We ran r2SCAN+rVV10 on the band of the Hf-O stretch of OH bonded to Hf (one mode per cell) at the reacting site before the step O-H* + O-MoO2Cl* → (O)2MoO2* + HCl (earlier: MoO2Cl2 binds at O-H and loses Cl as HCl) on hydroxylated monoclinic HfO2(-111), with 2.3 terminal OH and 2.3 bridging OH per nm² (1.3 nm² cell) (remark: other bonds also changed, which the equation doesn't show) and found that its mean length of the stretching bonds is 2.029 Å and its Cartesian force constant between the bond's two atoms (along the bond) is 13.1 eV/Å².
We ran r2SCAN+rVV10 on the band of the O-H stretch of OH bonded to Si (one mode per cell) at the reacting site after the step O-H* + O-HfI3* → (O)2HfI2* + HI (earlier: HfI4 binds at O-H and loses I as HI) on amorphous SiO2 surface with 4.1 OH groups per nm² (1.5 nm² supercell) (remark: one small patch, and a learned potential made the glass; the product may have lower forms) and found that its mean length of the stretching bonds is 0.962 Å and its Cartesian force constant between the bond's two atoms (along the bond) is 49.6 eV/Å².
When the band of the Si-N stretch of NH2 bonded to Hf and Si (mixed with the rock of NH2 bonded to Hf and Si; one mode per cell) at the reacting site after the step N-H* + HfCl4 → N-HfCl3* + HCl on β-Si3N4(10-10) surface terminated with 4.5 NH2 and 4.5 NH per nm² (1.3 nm² supercell) is calculated with r2SCAN+rVV10 (remark: the product may have lower forms), the mean length of the stretching bonds is 1.797 Å, the Cartesian force constant between the bond's two atoms (along the bond) is 12.4 eV/Å² and the share of the named motion in the band is 61 %.
When the band of the Ti-O stretch of O bonded to Ga and Ti (one mode per cell) at the reacting site after the step O-H* + TiCl4 → O-TiCl3* + HCl on amorphous InGaZnO4 surface with 6.9 OH groups per nm² (1.2 nm² supercell) is calculated with rev-vdW-DF2 (remark: one small patch, and a learned potential made the glass; the product may have lower forms), the mean length of the stretching bonds is 1.730 Å.
We ran rev-vdW-DF2 on the band of the C-C stretch of CH2 bonded to C and Si (mixed with the rock of CH3 bonded to C; the higher in wavenumber of 2 such; one mode per cell) at the reacting site after the step O-H* + Si(nPr)Cl3 → O-Si(nPr)Cl2* + HCl on hydroxylated α-Al2O3(0001), with 15.3 bridging OH per nm² (1.4 nm² cell) (remark: the product may have lower forms) and found that its mean length of the stretching bonds is 1.537 Å.
We ran DFT (PBEsol) on the band of the C-H stretch of CH3 bonded to N (the 3rd highest in wavenumber of 4 such; one mode per cell) at the reacting site after the step Hf(NMe2)4 → Hf(NMe2)3* + NMe2* on Ru(0001), with a quarter layer of O in hcp hollows (2×2) (1.0 nm² supercell) (remark: the product may have lower forms) and found that its mean length of the stretching bonds is 1.123 Å.
When the band of the N-C stretch of CH2 bonded to C and N (mixed with the rock of CH3 bonded to C; the higher in wavenumber of 2 such; one mode per cell) at the reacting site after the step Si-H* + Hf(NEt2)4 → Si-Hf(NEt2)3* + HNEt2 on Si(100)-(2×1), with one H on each dimer atom (1.2 nm² cell) is calculated with rev-vdW-DF2 (remark: the product may have lower forms), the mean length of the stretching bonds is 1.457 Å.
When the band of the Ir-C stretch of CH2 bonded to C and Ir (one mode per cell) at the reacting site after the step ZnEt2 → ZnEt* + Et* on clean (111) surface of iridium (1.0 nm² supercell) is calculated with rev-vdW-DF2 (remark: the product may have lower forms), the mean length of the stretching bonds is 2.139 Å.
We ran r2SCAN+rVV10 on the band of the C-H stretch of CH3 bonded to N (the lower in wavenumber of 2 such; 2 modes per cell) at the reacting site before the step NMe2* + H* → HNMe2 (earlier: HNMe2 dissociates at a bond to H) on clean (110) surface of molybdenum (1.1 nm² supercell) and found that its mean length of the stretching bonds is 1.105 Å and its Cartesian force constant between the bond's two atoms (along the bond) is 25.8 eV/Å².